| Crystal | Case | Functional | Cell volume normalised by the number of cation sites [Å³] | ⟨δ$_{polar}$⟩ of the anions from fluorite sites [Å] |
|---|---|---|---|---|
| charge-compensated La/Gd co-doped polar orthorhombic Hf$_{0.5}$Zr$_{0.5}$O$_{2}$ (Pca2_1) with La on 6.25% and Gd on 6.25% of cation sites and vacancies on 3.12% of O sites | stress-free, Hf$_{14}$Zr$_{14}$La$_{2}$Gd$_{2}$O$_{62}$ SQS supercell, one configuration | r²SCAN+rVV10 | 34.70 | 0.237 |